* Cu3Ag5 (P4/mmm), +1.5% [110] uniaxial strain, lateral dimensions fixed: HSE06 average DOS within approximately ±0.2 eV of the Fermi level 0.226 states/eV per atom, E(ε) − E(0) 1.564 meV atom⁻¹, applied uniaxial stress (σ > 0 for tension) 2.041 GPa
* CuZn2As (Fm-3m): HSE06 average DOS within approximately ±0.2 eV of the Fermi level 0.220 states/eV per atom, mean Fermi velocity ⟨vF⟩ 8.393 10⁵ m/s